Simulation summary

Formula & Case & Theory & Remark & Result \\
\hline
cleavage of the AsI–H bond in gas-phase AsHI & - & r2SCAN-D4//ωB97X-D3(BJ) & not checked against measurements & BDE at 0 K 2.72 eV \\
wet-etch step in which aqueous H3O⁺ breaks the Si-Cl bond of Si(SiH3)3-Cl (a model cluster for silicon previously etched with a halogen) by acid hydrolysis & 3 additional explicit water molecules, 1 M etchant, associative mechanism & r2SCAN-D4/SMD//B3LYP-D4 & this method missed its lab check; in ωB97M-V/SMD it lies below a neighboring minimum, so is no barrier from that side; probably too high, as the hydronium must stay beside the bond & ΔG_TS1 relative to the sum of the isolated reactants (Si–O bond making, T = 25 °C) 63.2 kJ/mol \\